According to HSE06 hybrid DFT, ZnSrLiF₆ (P312) has a formation energy per atom of -2.70 eV/atom.
According to HSE06 hybrid DFT, MnPd5 (P-62m) (remark: not the ground state) has a V/N of 15.1 A^3/atom.